Formula	Symmetry	Case	Method	Remark	Total spin magnetic moment of the cell [μ_B]	Maximum spin magnetic moment on a single atom [μ_B]
tetragonal SiS2	I-42d	Fe substituting for Si, 12.5% Fe	r2SCAN	-	4	3.174
Rb2MgMnF6	P4/mmm, tetragonal	Ag dopant on a Mg site (AgMg), 1 of 4 replaced	r2SCAN+rVV10	not the ground state	19	4.126
Ga4Al4NP7	P1, triclinic	Pb dopant on a Ga site (PbGa) (site 3 of 4), 1 of 8 replaced	TM	doubtful: the moment doesn't fit the electron count, so bands are partly filled on this k-mesh	0.556	0.100
Ga2Al4P3Sb3	P-4m2, tetragonal	neutral P-on-Al antisite defect (PAl) (site 1 of 2), 24-site supercell	PBEsol0	doubtful	0.500	0.068
double perovskite Ba2MoNiO6	-	neutral Li interstitial defect (Li_{i}), 40-site supercell	Hartree-Fock	not the ground state	7	1.907
cadmium telluride	-	Re dopant on a Cd site (ReCd), 1 of 16 replaced	HSE06	doubtful	1	0.022
NaMnBi	P4/nmm, tetragonal	neutral H interstitial defect (H_{i}), 24-site supercell	PBEsol	doubtful	0.115	3.840
KMnCO3F	P-6c2, hexagonal	neutral K monovacancy (VK), 42-site supercell	r2SCAN	not the ground state	29	4.217
Co3Se4O10Cl2	C2/m	In substituting for Co (site 1 of 2), 1 in 6	PBEsol	-	14	2.451
6H-perovskite Ba3LaRu2O9	-	neutral Ag interstitial defect (Ag_{i}), 30-site supercell	HSE03	-	5	1.069
BaSrSi	Pnma, orthorhombic	neutral Sr monovacancy (VSr), 24-site supercell	r2SCAN	doubtful: the moment doesn't fit the electron count, so bands are partly filled on this k-mesh	1.628	0.380
Sr2RuAgO6	R3, rhombohedral	Ba dopant on a Sr site (BaSr) (6-fold site), 1 of 8 replaced	PBEsol	-	4	0.746